Formula  Case  Functional  Remark  Result
fully strained (unrelaxed in-plane) epitaxial V layer on Cu(111)  2 ML thick  r2SCAN+rVV10  -  work function 5.46 eV; shortest distance from the first layer to substrate Cu 2.63 Å; Bader charge per atom of the first layer 0.25 e; magnitude of the top layer's Hirshfeld spin moment per atom 0.00 μB; top layer's d-band centre relative to the Fermi level 0.70 eV
dissociation of gas-phase AlCl(OSiH₃)⁺ into Al(OSiH₃)⁺ and Cl  -  ωB97M-V//ωB97X-D3(BJ)  not checked against measurements  dissociation energy at 0 K 4.46 eV